Relaxed structures from a DFT study of interstitial Cr in Zn2SnO4 (P4122)

They can include metastable forms and reference structures, such as a clean host or a free molecule. Learned potentials proposed many of the starting structures, and made any amorphous part.

A periodic cell (CrO64Sn16Zn32, charge +4, atomic moments summing to 1.8 μB), relaxed in r2SCAN with forces of up to 0.23 eV/Å left:
113
Lattice="6.133 6.133 -8.6148 6.133 -6.133 -8.6148 -6.133 6.133 -8.6148" pbc="T T T"
O 6.055 4.596 -23.652
Zn 4.757 6.161 -23.699
O 4.511 3.222 -21.608
O 4.529 6.125 -21.615
O 7.67 3.213 -21.483
Zn 6.105 4.81 -21.543
O 2.879 4.604 -19.466
O 6.153 4.591 -19.458
Sn 7.515 3.097 -19.415
O 6.244 1.539 -19.33
O 2.963 1.567 -19.29
O 9.277 1.828 -19.275
O 2.907 7.687 -19.272
Zn 4.58 4.561 -18.31
O 1.577 0.08 -17.285
O 7.722 0.073 -17.324
O 7.736 2.948 -17.339
O 1.598 2.951 -17.321
O 1.373 6.078 -17.279
O 1.567 9.052 -17.301
O 4.586 0.052 -17.177
O 10.707 0.149 -17.185
Zn 0.043 1.374 -17.197
Sn 3.104 1.422 -17.212
Zn 6.138 1.375 -17.231
Sn 9.17 1.459 -17.231
O 4.475 6.151 -17.155
Sn 3.023 7.553 -17.206
O 4.562 2.931 -17.127
Zn 1.979 4.514 -16.181
O -0.017 4.596 -15.475
O 9.339 1.655 -15.193
Zn 4.746 -0.017 -15.101
O 6.111 1.512 -15.143
O -0.064 1.626 -15.145
O 3.219 1.587 -15.147
Zn 4.817 6.09 -15.084
O -0.109 7.707 -15.127
O 3.157 7.68 -15.148
Sn -1.467 9.248 -15.054
O 9.311 -1.538 -14.998
Sn 4.778 3.024 -15.042
Sn -1.448 3.079 -15.017
O 6.147 4.531 -15.009
O 3.333 4.546 -14.929
Zn -1.462 6.268 -14.875
Zn 1.566 1.596 -14.001
Zn 7.692 1.578 -13.999
Zn 1.527 7.678 -13.972
Zn 6.147 -1.361 -13.102
Sn 2.998 -1.393 -12.996
O 4.58 -0.103 -12.97
O 4.574 3.167 -12.978
O -1.502 3.27 -12.99
O 4.599 6.001 -13.003
O 4.566 -2.897 -12.949
Sn 9.19 -1.401 -12.933
O 7.654 -0.058 -12.868
O 1.528 -0.014 -12.894
Sn -3.06 4.726 -12.876
Sn 3.087 4.66 -12.882
Zn 6.166 4.716 -12.922
O 1.569 6.043 -12.851
O -1.518 6.069 -12.9
O 7.634 -2.865 -12.819
O 1.534 3.244 -12.837
O 7.758 3.206 -12.835
Zn -0.006 4.766 -12.736
Zn 4.672 7.566 -11.985
Zn 4.572 1.516 -11.835
Zn -1.546 1.564 -11.815
Zn -1.522 7.728 -11.815
O 2.842 -1.527 -10.934
Sn 7.663 -3.097 -10.785
Zn 1.375 0.013 -10.767
Zn 7.546 0.067 -10.846
Sn 1.431 3.046 -10.751
Sn 7.567 3.078 -10.772
O -3.205 4.546 -10.825
O 2.912 4.573 -10.826
O 6.192 4.575 -10.805
O 6.176 -4.481 -10.698
O 0.052 1.553 -10.692
O 2.937 1.577 -10.655
O 6.198 1.562 -10.688
O 0.053 4.537 -10.737
Zn 1.353 6.082 -10.738
Zn 4.394 -2.582 -10.524
O 6.141 -1.628 -10.422
Zn 4.565 4.616 -9.692
Zn -1.576 4.541 -9.635
O 1.547 2.931 -8.686
Cr 5.78 -1.24 -8.638
O 1.575 0.067 -8.647
O 4.658 0.071 -8.588
Zn -0.047 1.362 -8.617
Sn 3.013 1.476 -8.596
Zn 6.114 1.64 -8.604
O 4.66 -2.92 -8.528
O -1.612 2.879 -8.521
O 4.512 2.948 -8.514
Zn 1.54 4.585 -7.572
Zn 1.611 -1.556 -7.54
Zn -4.585 4.594 -7.54
O -0.08 1.551 -6.499
O 3.191 1.583 -6.539
Sn -1.467 3.034 -6.461
O -0.09 4.535 -6.477
O -2.933 4.542 -6.409
O 3.302 -1.488 -6.343
Zn 1.524 1.566 -5.371
O 1.577 -0.032 -4.213
Zn 1.367 -0.005 -2.123

A periodic cell (CrO64Sn16Zn32, charge +2, atomic moments summing to 2 μB), relaxed in r2SCAN with forces of up to 0.17 eV/Å left:
113
Lattice="6.133 6.133 -8.6148 6.133 -6.133 -8.6148 -6.133 6.133 -8.6148" pbc="T T T"
Zn 4.744 6.104 -23.686
O 4.585 3.2 -21.584
Zn 6.226 4.814 -21.612
O 7.791 3.251 -21.466
Sn 3.107 4.68 -21.511
O 4.597 6.048 -21.534
Zn 4.569 7.685 -20.443
O 6.391 4.596 -19.572
Sn 7.675 3.042 -19.412
O 9.081 1.506 -19.331
O 2.91 1.566 -19.301
O 6.237 1.574 -19.346
O 2.936 4.569 -19.262
O 2.88 7.67 -19.287
Zn 4.888 4.648 -18.559
O 1.548 0.07 -17.273
Zn 6.217 1.308 -17.259
O 7.713 2.904 -17.344
O 1.669 3.025 -17.324
O 1.546 9.04 -17.297
O 10.701 0.03 -17.16
O 4.605 0.101 -17.222
Sn 3.061 1.404 -17.248
Sn 9.223 1.416 -17.231
O 4.36 3.167 -17.164
O 4.366 6.012 -17.193
Sn 3.078 7.65 -17.246
Cr 2.888 4.551 -17.12
O 1.649 6.106 -17.11
Zn 7.68 4.556 -16.18
O 9.329 1.531 -15.154
O 3.25 1.578 -15.196
O 6.108 1.57 -15.21
Zn 1.29 5.58 -15.236
O 3.25 7.717 -15.186
Zn 4.786 -0.003 -15.108
O -0.071 1.556 -15.122
Sn 4.738 3.042 -15.074
O 3.147 4.561 -15.122
Zn 4.815 6.163 -15.053
O -0.02 7.637 -15.131
O 6.116 -1.554 -15.038
O 9.374 -1.596 -14.962
Sn -1.48 3.029 -15.048
O 6.055 4.571 -15.042
Sn -1.41 9.176 -15.047
O -0.037 10.676 -15.016
O -0.248 4.595 -14.886
Zn 7.7 1.547 -14.003
Zn 1.578 1.592 -14.046
Zn 1.621 7.868 -14
O 1.559 6.026 -13.179
O 4.611 -2.933 -13.019
O 4.643 -0.034 -13.009
O -1.645 3.173 -12.971
O 4.535 3.199 -13.035
O 4.541 6.055 -13.014
Sn 3.146 -1.401 -12.934
Zn 6.173 -1.385 -12.945
O 7.745 -0.077 -12.865
O 1.656 -0.017 -12.906
Sn 3.068 4.665 -12.922
Zn 6.118 4.749 -12.918
O -1.639 6.07 -12.924
O 7.751 -2.925 -12.817
O 1.571 3.212 -12.846
O 7.652 3.184 -12.826
Zn -0.112 4.728 -12.832
Zn 4.575 1.548 -11.848
Zn -1.558 7.684 -11.822
O 3.018 -1.588 -10.866
O 2.897 4.591 -10.873
Sn 7.524 -3.106 -10.786
O 6.221 -1.551 -10.818
Zn 1.506 0.043 -10.815
Zn 7.466 0.03 -10.845
Sn 1.43 3.061 -10.778
Sn 7.525 3.066 -10.763
O -3.238 4.534 -10.823
O 0.07 4.588 -10.825
O 6.151 4.557 -10.822
O 6.163 -4.585 -10.668
O 0.057 1.545 -10.684
O 6.173 1.545 -10.672
O 2.947 1.595 -10.688
Zn 1.402 6.115 -10.737
Zn -1.565 4.587 -9.715
Zn 4.547 4.566 -9.676
Zn 4.617 -1.564 -9.649
O 1.556 0.057 -8.686
O 1.599 2.938 -8.711
O 1.614 6.156 -8.67
Zn 6.106 -4.776 -8.576
Zn 0.061 1.425 -8.616
Sn 3.067 1.437 -8.613
Zn 6.075 1.415 -8.623
O -1.528 2.909 -8.558
O 4.56 -3.225 -8.512
O 4.565 0.062 -8.531
O 4.553 2.925 -8.505
Zn -4.564 4.585 -7.527
Zn 1.62 4.562 -7.522
O -0.031 1.561 -6.561
O 3.203 1.575 -6.531
Sn -1.384 3.085 -6.467
O 3.129 -1.62 -6.357
Zn 4.566 -0.005 -6.413
O -2.884 4.56 -6.405
Zn 1.569 1.54 -5.371
Sn 3.011 -1.457 -4.289
O 1.524 -0.064 -4.236
Zn -1.54 1.541 -3.255
Zn 1.346 -0.019 -2.144

A periodic cell (CrO64Sn16Zn32, charge +6), relaxed in r2SCAN with forces of up to 0.19 eV/Å left:
113
Lattice="6.133 6.133 -8.6148 6.133 -6.133 -8.6148 -6.133 6.133 -8.6148" pbc="T T T"
Zn 4.788 6.147 -23.708
O 4.506 3.222 -21.628
O 4.541 6.115 -21.626
O 7.681 3.2 -21.492
Zn 6.098 4.764 -21.528
O 2.803 4.665 -19.479
Sn 7.509 3.09 -19.422
O 6.13 4.577 -19.444
O 6.23 1.542 -19.332
O 2.977 1.591 -19.319
O 9.263 1.822 -19.283
O 2.934 7.716 -19.284
Zn 4.541 4.57 -18.298
O 1.523 2.944 -17.373
O 1.572 0.086 -17.314
O 7.701 0.084 -17.339
Sn 3.1 1.42 -17.257
O 7.74 2.946 -17.34
O 1.255 6.001 -17.311
O 1.619 9.078 -17.32
O 10.703 0.109 -17.17
Zn 0.01 1.362 -17.233
Zn 6.136 1.418 -17.237
Sn 9.175 1.435 -17.235
O 4.494 6.197 -17.198
Sn 3.142 7.671 -17.238
Zn 0.008 7.912 -17.234
O 4.58 0.077 -17.144
O 4.541 2.938 -17.144
Zn 1.819 3.624 -15.582
O 0.025 4.518 -15.544
O 9.308 1.609 -15.181
O 3.026 1.815 -15.204
O -0.104 7.673 -15.221
O 3.174 7.728 -15.192
Zn 4.787 -0.023 -15.11
O 6.053 1.54 -15.146
O -0.041 1.657 -15.125
Sn 4.763 3.081 -15.062
Zn 4.772 6.121 -15.113
Sn -1.455 9.254 -15.069
O 3.23 -1.547 -15.025
O 9.325 -1.548 -15.025
Sn -1.51 3.04 -15.042
O 6.136 4.573 -15.038
O -0.056 10.709 -15.041
O 3.293 4.603 -14.942
Zn -1.506 6.291 -14.882
Zn 7.658 1.6 -14.037
Zn 1.555 7.681 -14.003
Zn 1.506 1.508 -13.888
Zn 6.143 -1.344 -13.108
O 4.59 -2.868 -12.971
Sn 3.02 -1.414 -12.988
Sn 9.186 -1.393 -12.972
O 4.575 -0.073 -12.994
O 4.587 3.192 -12.992
O -1.497 3.28 -13.018
Zn 6.172 4.75 -12.954
O 4.615 6.049 -13.025
O 1.523 -0.07 -12.852
O 7.649 -0.041 -12.918
O 7.764 3.216 -12.852
O 1.546 3.264 -12.882
Sn -3.049 4.736 -12.885
Sn 3.113 4.709 -12.881
O -1.507 6.083 -12.932
O 1.565 6.062 -12.874
O 7.635 -2.849 -12.845
Zn -0.001 4.78 -12.75
Zn 4.586 1.542 -11.862
Zn -1.503 1.567 -11.85
Zn -1.506 7.736 -11.834
Zn 7.642 0.144 -10.957
O 2.844 -1.527 -10.929
Sn 7.66 -3.108 -10.824
Zn 1.367 -0.01 -10.757
Sn 1.438 3.066 -10.78
Sn 7.59 3.114 -10.796
O -3.188 4.572 -10.837
O 0.058 4.551 -10.766
O 2.914 4.588 -10.839
O 6.19 4.571 -10.823
Zn 1.349 6.104 -10.757
O 6.178 -4.482 -10.744
O 0.079 1.558 -10.707
O 2.966 1.593 -10.672
O 6.24 1.535 -10.639
Zn 4.329 -2.567 -10.369
O 6.092 -1.641 -10.331
Zn -1.55 4.601 -9.654
Zn 4.563 4.642 -9.716
O 1.634 0.069 -8.666
O 1.547 2.952 -8.713
Cr 6.073 -1.136 -8.634
O 4.788 -0.111 -8.582
Zn 0.003 1.369 -8.619
Sn 3.004 1.529 -8.624
O 4.66 -3.101 -8.506
O 4.524 2.945 -8.542
O -1.534 2.954 -8.53
Zn 1.597 -1.556 -7.563
Zn 1.557 4.604 -7.598
Zn -4.557 4.64 -7.526
O 3.202 1.589 -6.575
O -0.075 1.558 -6.533
Sn -1.428 3.069 -6.462
O -0.048 4.556 -6.478
O 3.327 -1.464 -6.375
Zn 1.511 1.564 -5.393
O 1.592 -0.024 -4.235
Zn -1.48 1.488 -3.383
Zn 1.351 0.007 -2.152

A periodic cell (CrO64Sn16Zn32, charge +6, atomic moments summing to 1.8 μB), relaxed in r2SCAN with forces of up to 0.20 eV/Å left:
113
Lattice="6.133 6.133 -8.6148 6.133 -6.133 -8.6148 -6.133 6.133 -8.6148" pbc="T T T"
Zn 4.771 6.126 -23.706
O 4.521 3.199 -21.641
O 4.556 6.096 -21.635
Zn 6.114 4.763 -21.543
O 7.675 3.267 -21.432
Zn 4.571 7.669 -20.467
O 2.848 4.544 -19.523
Sn 7.523 3.061 -19.378
O 6.141 4.552 -19.445
O 6.212 1.513 -19.348
O 2.939 1.584 -19.266
O 9.066 1.585 -19.296
O 2.879 7.613 -19.313
Zn 4.53 4.534 -18.316
O 1.586 0.066 -17.297
O 7.804 2.943 -17.324
O 1.577 3.134 -17.251
Sn 3.058 7.535 -17.273
O 1.548 8.968 -17.33
O 4.604 -0.011 -17.186
O 10.676 0.078 -17.201
Sn 3.145 1.344 -17.226
Sn 9.123 1.349 -17.248
Zn 6.12 1.355 -17.234
O 4.532 2.891 -17.158
O 4.501 6.139 -17.173
Cr 0.454 4.338 -17.117
O 1.41 5.96 -17.082
Zn 1.545 10.669 -16.17
O 0.015 4.604 -15.365
O 6.07 1.523 -15.165
O -0.046 1.593 -15.204
O 3.196 1.565 -15.18
O 9.359 1.617 -15.236
O 3.085 7.627 -15.192
O -0.092 7.675 -15.157
Zn 4.757 -0.038 -15.106
Sn 4.716 3.031 -15.073
Zn 1.745 5.653 -15.14
Zn 4.799 6.065 -15.058
Sn -1.465 9.211 -15.098
Sn -1.446 3.046 -15.042
O 6.12 4.518 -15.006
Zn -1.516 6.201 -15.039
O -0.065 10.689 -15.04
O 3.334 4.583 -14.901
Zn 1.562 1.584 -14.011
Zn 7.669 1.578 -14.046
Zn 1.463 7.894 -13.954
Zn 6.154 -1.397 -13.159
O 1.572 6.003 -13.152
O 4.557 -2.928 -13.017
Sn 3.049 -1.416 -12.968
Sn 9.209 -1.417 -12.987
O 4.611 -0.117 -12.96
O -1.497 3.234 -13.014
O 4.607 3.16 -12.984
O -1.53 6.051 -12.994
O 7.629 -2.894 -12.936
O 7.663 -0.088 -12.95
O 1.543 -0.036 -12.886
O 7.754 3.18 -12.851
Sn -3.059 4.691 -12.906
Zn 6.174 4.731 -12.936
O 4.615 6.075 -12.932
O 1.566 3.238 -12.842
Sn 3.162 4.647 -12.831
Zn -0.019 4.755 -12.768
Zn 4.57 1.524 -11.854
Zn -1.53 7.691 -11.871
Zn 7.509 0.035 -10.958
Sn 7.621 -3.147 -10.947
O 2.831 -1.544 -10.91
Zn 1.336 -0.012 -10.799
Sn 1.423 3.028 -10.775
Sn 7.558 3.044 -10.795
O -3.202 4.514 -10.847
O 0.069 4.548 -10.79
O 2.884 4.594 -10.817
O 6.197 4.554 -10.823
O 0.026 1.533 -10.698
O 6.197 1.512 -10.702
O 2.919 1.556 -10.701
Zn 1.363 6.089 -10.705
O 6.211 -4.531 -10.65
O 6.283 -1.544 -10.336
Zn 4.285 -1.394 -9.774
Zn -1.559 4.514 -9.682
Zn 4.573 4.56 -9.709
O 1.553 0.041 -8.69
Zn 6.063 1.493 -8.653
O 1.533 2.889 -8.714
O 1.514 6.15 -8.656
Zn 6.124 -4.9 -8.619
O 4.577 0.086 -8.553
Zn -0.032 1.355 -8.632
Sn 3.033 1.456 -8.629
O 4.969 -2.853 -8.521
O -1.608 2.857 -8.549
O 4.528 2.937 -8.549
Zn 1.532 4.517 -7.565
Zn 1.568 -1.56 -7.532
O -0.112 1.499 -6.554
O 3.17 1.582 -6.56
Sn -1.503 3.006 -6.482
O -0.117 4.493 -6.512
O 3.268 -1.564 -6.378
O -2.956 4.519 -6.405
O 3.196 4.572 -6.424
Zn 1.52 1.508 -5.441
O 1.591 -0.048 -4.233
Zn -1.561 1.567 -3.228
Zn 1.391 -0.04 -2.154

A periodic cell (CrO64Sn16Zn32, charge +3, atomic moments summing to 2.7 μB), relaxed in r2SCAN with forces of up to 0.24 eV/Å left:
113
Lattice="6.133 6.133 -8.6148 6.133 -6.133 -8.6148 -6.133 6.133 -8.6148" pbc="T T T"
O 6.05 4.604 -23.659
Zn 4.754 6.164 -23.7
O 4.513 3.229 -21.619
O 4.526 6.123 -21.615
O 7.666 3.215 -21.481
Zn 6.092 4.801 -21.549
O 2.886 4.607 -19.484
O 6.137 4.585 -19.458
Sn 7.504 3.095 -19.416
O 6.216 1.544 -19.337
O 2.947 1.61 -19.275
O 9.272 1.845 -19.274
O 2.91 7.681 -19.272
Zn 4.557 4.577 -18.308
O 1.57 0.107 -17.28
O 7.713 0.072 -17.327
O 7.721 2.939 -17.342
O 1.505 3.056 -17.322
O 1.427 6.062 -17.263
O 1.566 9.039 -17.299
O 4.56 0.077 -17.181
O 10.7 0.139 -17.189
Zn 0.021 1.383 -17.205
Zn 6.128 1.378 -17.234
Sn 3.078 1.463 -17.211
Sn 9.172 1.459 -17.23
O 4.509 6.165 -17.153
Sn 3.03 7.541 -17.209
O 4.537 2.952 -17.116
Zn 1.532 10.725 -16.169
Zn 1.892 4.533 -16.006
O -0.048 4.607 -15.305
O 3.196 1.622 -15.155
O 9.34 1.643 -15.194
Zn 4.749 -0.015 -15.114
O 6.104 1.524 -15.146
O -0.065 1.618 -15.137
Zn 4.821 6.099 -15.074
O -0.07 7.742 -15.106
O 3.173 7.675 -15.147
Sn -1.458 9.238 -15.072
O 9.317 -1.541 -15.012
Sn 4.773 3.035 -15.029
Sn -1.448 3.082 -15.009
O 6.143 4.535 -15.002
Zn -1.401 6.228 -14.962
O 3.349 4.565 -14.893
Zn 1.554 1.601 -13.989
Zn 7.698 1.586 -14.001
Zn 1.537 7.68 -13.968
Zn 6.134 -1.354 -13.06
O 4.549 -2.893 -12.968
Sn 2.987 -1.391 -13.01
Sn 9.184 -1.4 -12.95
O 4.557 -0.088 -13.003
O 4.587 3.168 -12.963
O -1.514 3.257 -12.976
O 4.616 6.011 -12.979
O 7.653 -2.876 -12.853
O 7.658 -0.052 -12.888
O 1.514 -0.018 -12.9
Sn -3.058 4.721 -12.884
Zn 6.184 4.724 -12.915
O -1.523 6.071 -12.936
O 1.556 3.245 -12.821
O 7.749 3.205 -12.822
Sn 3.107 4.666 -12.845
Zn 0.002 4.762 -12.784
O 1.589 6.051 -12.829
Zn 4.579 1.504 -11.831
Zn -1.55 1.565 -11.816
Zn -1.549 7.723 -11.846
O 2.822 -1.518 -10.943
Zn 7.535 0.055 -10.855
Sn 7.631 -3.068 -10.815
Zn 1.357 0.009 -10.77
Sn 7.572 3.073 -10.761
O -3.208 4.559 -10.825
O 2.917 4.574 -10.8
O 6.202 4.578 -10.794
O 6.187 -4.495 -10.707
O 0.053 1.554 -10.694
O 2.938 1.564 -10.674
O 6.204 1.558 -10.694
Sn 1.438 3.042 -10.733
O 0.046 4.53 -10.747
Zn 1.324 6.081 -10.74
O 6.126 -1.6 -10.623
Zn 4.382 -2.523 -10.499
Zn 4.578 4.601 -9.671
Zn -1.584 4.551 -9.634
Cr 5.913 -1.37 -8.662
O 1.58 0.046 -8.658
O 1.585 2.895 -8.682
Zn -0.007 1.363 -8.608
Sn 3.08 1.401 -8.616
Zn 6.115 1.559 -8.591
O 4.676 -2.996 -8.535
O 4.679 0.065 -8.506
O -1.606 2.883 -8.522
O 4.531 2.939 -8.527
Zn 1.547 4.558 -7.583
Zn 1.61 -1.564 -7.536
O -0.076 1.556 -6.497
O 3.208 1.579 -6.544
Sn -1.463 3.043 -6.467
O -0.085 4.543 -6.473
O -2.943 4.547 -6.424
O 3.251 -1.54 -6.338
Zn 1.554 1.563 -5.397
O 1.588 -0.026 -4.215
Zn -1.461 1.46 -3.359
Zn 1.373 0.007 -2.129

A periodic cell (CrO64Sn16Zn32, charge +5, atomic moments summing to 0.9 μB), relaxed in r2SCAN with forces of up to 0.29 eV/Å left:
113
Lattice="6.133 6.133 -8.6148 6.133 -6.133 -8.6148 -6.133 6.133 -8.6148" pbc="T T T"
O 6.058 4.595 -23.653
Zn 4.778 6.174 -23.686
O 4.516 3.215 -21.611
O 4.535 6.123 -21.621
O 7.671 3.199 -21.477
Zn 6.107 4.796 -21.529
O 2.88 4.602 -19.466
Sn 7.533 3.094 -19.405
O 6.157 4.58 -19.444
O 6.254 1.539 -19.321
O 2.963 1.553 -19.291
O 2.899 7.667 -19.265
O 9.297 1.812 -19.249
Zn 4.576 4.536 -18.303
O 1.618 2.912 -17.316
O 7.773 2.932 -17.328
O 1.287 5.981 -17.286
O 1.587 9.042 -17.3
O 4.589 0.027 -17.169
O 10.714 0.147 -17.183
Zn 0.071 1.34 -17.208
Sn 3.11 1.393 -17.212
Zn 6.118 1.369 -17.233
Sn 9.124 1.372 -17.233
O 4.466 6.136 -17.158
Sn 3.052 7.563 -17.212
O 4.571 2.907 -17.124
Zn 1.931 4.429 -16.125
O -0.04 4.668 -15.483
O -0.057 1.651 -15.177
O 9.358 1.674 -15.226
O -0.118 7.705 -15.174
O 3.147 7.664 -15.157
Zn 4.75 -0.032 -15.091
O 6.117 1.498 -15.146
O 3.223 1.568 -15.148
Zn 4.812 6.074 -15.088
Sn -1.472 9.264 -15.056
O 9.308 -1.535 -15.002
Sn 4.776 3.007 -15.035
Sn -1.439 3.103 -15.037
O 6.143 4.518 -15.01
O 3.33 4.533 -14.934
Zn -1.467 6.295 -14.815
Zn 1.571 1.576 -14.009
Zn 7.696 1.573 -14.009
Zn 1.524 7.673 -13.974
Zn 6.151 -1.365 -13.082
Sn 3 -1.4 -12.989
O 4.586 -0.112 -12.955
O 4.572 3.155 -12.971
O -1.504 3.263 -13.009
O 4.595 5.985 -13.009
O 4.566 -2.914 -12.929
Sn 9.194 -1.404 -12.936
O 7.663 -0.057 -12.877
O 1.526 -0.023 -12.892
O 1.528 3.231 -12.851
Sn 3.08 4.648 -12.887
Sn -3.061 4.713 -12.874
Zn 6.163 4.702 -12.927
O 1.556 6.032 -12.868
O -1.523 6.067 -12.872
O 7.639 -2.87 -12.811
O 7.761 3.191 -12.838
Zn -0.014 4.751 -12.748
Zn 4.679 7.539 -11.984
Zn 4.568 1.507 -11.827
Zn -1.545 1.56 -11.821
Zn -1.52 7.734 -11.795
O 2.858 -1.541 -10.927
Zn 7.552 0.067 -10.869
Sn 7.67 -3.103 -10.774
Zn 1.383 -0.001 -10.765
Sn 1.414 3.038 -10.766
Sn 7.574 3.072 -10.778
O -3.199 4.528 -10.826
O 0.036 4.522 -10.756
O 2.899 4.573 -10.828
O 6.196 4.567 -10.805
Zn 1.32 6.067 -10.761
O 6.168 -4.473 -10.687
O 0.048 1.535 -10.691
Zn 4.417 -2.62 -10.558
O 2.932 1.58 -10.644
O 6.194 1.557 -10.648
O 6.15 -1.604 -10.425
Zn 4.564 4.62 -9.711
Zn -1.573 4.527 -9.633
Cr 5.763 -1.167 -8.662
O 4.646 0.023 -8.679
O 1.508 2.94 -8.692
O -4.546 6.179 -8.678
O 1.54 6.155 -8.714
O 4.807 -2.759 -8.559
O 1.589 0.062 -8.641
Zn -0.054 1.344 -8.62
Sn 2.966 1.525 -8.586
Zn 6.12 1.709 -8.603
O -1.596 2.871 -8.51
O 4.496 2.948 -8.52
Zn 1.607 -1.565 -7.533
Zn -4.573 4.587 -7.525
Zn 1.519 4.562 -7.545
O -0.082 1.535 -6.497
O 3.196 1.58 -6.541
O -0.094 4.521 -6.451
O 3.311 -1.469 -6.352
Sn -1.467 3.021 -6.444
O -2.93 4.523 -6.397
Zn 1.516 1.555 -5.356
O 1.574 -0.048 -4.214
Zn 1.38 -0.013 -2.132

A periodic cell (CrO64Sn16Zn32, charge +5, net moment 1 μB), relaxed in HSE06 with forces of up to 0.11 eV/Å left:
113
Lattice="6.133 6.133 -8.6148 6.133 -6.133 -8.6148 -6.133 6.133 -8.6148" pbc="T T T"
O 6.04 4.591 -23.658
Zn 4.772 6.177 -23.682
O 4.503 3.216 -21.619
O 4.526 6.103 -21.619
O 7.68 3.194 -21.472
Zn 6.108 4.785 -21.527
O 2.881 4.589 -19.473
Sn 1.536 3.033 -19.378
Sn 7.535 3.092 -19.412
O 6.174 4.572 -19.439
O 6.265 1.548 -19.332
O 2.962 1.566 -19.284
O 2.903 7.672 -19.252
O 9.299 1.824 -19.235
Zn 4.584 4.545 -18.304
O 1.597 0.055 -17.293
O 1.637 2.903 -17.32
O 7.784 2.935 -17.344
O 1.266 5.967 -17.283
O 1.603 9.045 -17.306
O 4.583 0.047 -17.173
O 10.703 0.154 -17.184
Zn 0.073 1.336 -17.204
Sn 3.111 1.401 -17.214
Zn 6.116 1.384 -17.241
Sn 9.119 1.366 -17.235
O 4.458 6.152 -17.159
Sn 3.067 7.582 -17.213
Zn 0.003 7.862 -17.206
O 4.567 2.912 -17.118
Zn 1.93 4.429 -16.133
O -0.053 4.664 -15.496
O 3.225 1.575 -15.159
O -0.071 1.658 -15.174
O 9.362 1.691 -15.246
O -0.137 7.717 -15.163
O 3.146 7.677 -15.174
Zn 4.74 -0.024 -15.094
O 6.107 1.51 -15.145
Sn -1.437 3.109 -15.053
Zn 4.805 6.067 -15.086
Sn -1.475 9.267 -15.052
O 9.298 -1.554 -14.988
Sn 4.77 3.006 -15.038
O 6.13 4.507 -15.014
O 3.324 4.52 -14.926
Zn -1.48 6.305 -14.802
Zn 1.57 1.567 -14.009
Zn 7.69 1.57 -14.008
Zn 1.522 7.666 -13.98
Zn 6.153 -1.367 -13.095
Sn 3.001 -1.408 -12.985
O 4.576 -0.121 -12.954
O 4.565 3.154 -12.983
O -1.505 3.26 -13.028
O 4.589 5.974 -13.001
O 4.556 -2.92 -12.939
Sn 9.189 -1.411 -12.93
O 7.669 -0.066 -12.871
O 1.534 -0.041 -12.896
Sn 3.079 4.645 -12.887
Sn -3.059 4.702 -12.879
Zn 6.165 4.695 -12.928
O 1.56 6.016 -12.87
O -1.531 6.052 -12.87
O 7.641 -2.87 -12.795
O 1.546 3.219 -12.839
O 7.77 3.186 -12.829
Zn -0.016 4.736 -12.741
Zn 4.68 7.533 -11.981
Zn -1.53 1.544 -11.828
Zn 4.577 1.507 -11.825
Zn -1.523 7.729 -11.798
O 2.857 -1.555 -10.938
Zn 7.558 0.068 -10.859
Zn 1.392 -0.002 -10.763
Sn 1.421 3.041 -10.77
Sn 7.58 3.071 -10.778
O -3.193 4.51 -10.841
O 0.047 4.512 -10.754
O 2.903 4.559 -10.84
O 6.215 4.562 -10.799
Zn 1.318 6.063 -10.765
O 6.179 -4.464 -10.688
O 0.065 1.545 -10.693
O 2.933 1.591 -10.623
O 6.209 1.57 -10.649
Zn 4.422 -2.618 -10.549
O 6.157 -1.609 -10.404
Zn 4.567 4.621 -9.72
Zn -1.571 4.54 -9.632
Cr 5.756 -1.147 -8.659
O 4.638 -0.004 -8.701
O 1.51 2.956 -8.7
O 1.544 6.171 -8.718
O 4.818 -2.737 -8.556
O 1.598 0.081 -8.636
Zn -0.052 1.354 -8.619
Sn 2.947 1.547 -8.577
O -1.596 2.879 -8.5
O 4.492 2.936 -8.511
Zn 1.6 -1.56 -7.537
Zn -4.577 4.598 -7.517
Zn 1.509 4.576 -7.544
O -0.1 1.541 -6.489
O 3.192 1.588 -6.55
O -0.112 4.517 -6.454
Sn -1.472 3.019 -6.438
O -2.931 4.513 -6.384
O 3.31 -1.481 -6.343
Zn 1.501 1.55 -5.348
O 1.585 -0.064 -4.217
Zn 1.395 -0.012 -2.135
